First-principles data

| compound | system | method | remark | Φn(top interface) − Φn(stoichiometric top interface) [eV] |
|---|---|---|---|---|
| polar Pca2_1 Hf0.5Zr0.5O2(001) slab between the (110) faces of two tungsten electrodes shorted together | 8 cation planes thick, ordered alloy, bcc W strained to fit the film, abrupt single-domain model, polarization counted from cubic fluorite, with 1/6 O removed for each outermost cation at its top interface, polarized away from the top interface | RPBE on r2SCAN+rVV10 geometries | not checked against measurements | -0.05 |
| polar Pca2_1 Hf0.5Zr0.5O2(001) slab between the (110) faces of two molybdenum electrodes shorted together | 8 cation planes thick, ordered alloy, bcc Mo strained to fit the film, abrupt single-domain model, polarization counted from cubic fluorite, with 1/2 O removed and 1/2 F added for each outermost cation at its top interface, polarized away from the top interface | RPBE on r2SCAN+rVV10 geometries | not checked against measurements | -0.08 |
| a shorted capacitor of polar (Pca21) Hf0.5Zr0.5O2 (111) between Ru(0001) electrodes | 6 cation planes thick, ordered alloy, hcp Ru strained to fit the film, abrupt single-domain model, polarization counted from cubic fluorite, with W in place of all the outermost cations and 1 O added for each outermost cation at its top interface, polarized away from the top interface | LDA on r2SCAN+rVV10 geometries | not checked against measurements; the film became distorted at an interface | -0.03 |
| Pt(111)/wz-Al0.67Sc0.33N(0001)/Pt(111) heterostructure under short-circuit conditions | 8 cation planes thick, ordered alloy with zigzag chains of the rarer cation, fcc Pt strained to fit the film, abrupt single-domain model, with 1/3 N removed and 1/3 O added for each outermost cation at its top interface, polarized toward the top interface | r2SCAN+rVV10 | not checked against measurements | -0.75 |
| Al(111)/wz-Al0.67Sc0.33N(0001)/Al(111) heterostructure under short-circuit conditions | 8 cation planes thick, ordered alloy with zigzag chains of the rarer cation, fcc Al strained to fit the film, abrupt single-domain model, with 1/3 N removed for each outermost cation at its top interface, polarized toward the top interface | LDA on r2SCAN+rVV10 geometries | not checked against measurements; an electrode reconstructed; a band edge may be pinned at the Fermi level; an electrode reconstructed in the reference capacitor | -0.55 |